Compound  System  Method  Remark  Decadic logarithm of the uptake rate ratio r(Mo(110))/r(Si3N4) at 250 °C  Decadic logarithm of the uptake rate ratio r(Mo(110))/r(Si3N4) at 400 °C  Decadic logarithm of the uptake rate ratio r(Mo(110))/r(Si3N4) at 550 °C
bare Mo(110) versus amorphous Si3N4 with 4.3 NH2 and 4.3 NH per nm²  initial uptake of MoCl5 after the inhibitor trimethoxy(phenyl)silane (100 Pa; a layer with a one-molecule gap in each cell wherever it stays), precursor pressure at the surface 10 Pa  transition-state theory on r2SCAN+rVV10 (no better than guessing on published processes)  this method missed its lab check on sticking probabilities; first steps on ideal surfaces, not a film's selectivity; one patch of a glass that a learned potential made; the slab has a lower form; this approach missed its lab check on selectivity; uptake on Mo(110) may be too high; uptake on Si3N4 may be too high  0.0  0.1  0.5